r²SCAN gives Zn5I2O12(0001) (space group R3, No. 146) (remark: may be polar) a surface energy σ of 0.68 J m-2. r²SCAN gives Sr4Ni3O10 (space group P21/c) a shear elastic modulus of 57 GPa and an elastic modulus (E) of 148 GPa. r²SCAN predicts that LaBi2Cu3O3Se3(012) (space group Pmmn, No. 59) has a surface energy σ of 0.52 J m-2. r²SCAN predicts that Mg4HgS5(132) (space group I-4, No. 82) has a surface energy σ of 0.59 J m-2. DD-r²SCANH with spin-orbit coupling gives SrCuScS3 (space group Cmcm) a DD-r²SCANH Eg(min. direct) − Eg(fundamental) of 0.21 eV. r²SCAN predicts that a neutral lanthanum monovacancy (V_La) in CaLa2Pt3As3 (space group R-3c, No. 167) has a vacancy-induced change in total magnetic moment of 0.00 μ_B. HSE gives TlScO3 (space group R-3, No. 148) an enthalpy of formation of -2.11 eV atom⁻¹. r²SCAN+rVV10 gives Ba2BiMgO6 (space group Fm-3m, No. 225) an enthalpy of formation of -2.26 eV atom⁻¹.